First-principles data

Al₂Ni₅Ge in C2/m, Cu substitutional on Al, 1 in 8 by HSE → ΔE_sub 0.97 eV
InCuLa in P31m, Pb substitutional on In, 1 in 9 by HSE → ΔE_sub 0.05 eV
NiCsF₃ in R3m, Sb substitutional on Ni (site 1 of 2), 1 in 6 by r2SCAN+rVV10 (remark: doubtful: it includes the strain energy of another functional's geometry) → ΔE_sub 2.45 eV
C15 Co₂Nb in Fd-3m, Si substitutional on Co, 1 in 16 by GGA-PBEsol → ΔE_sub -1.95 eV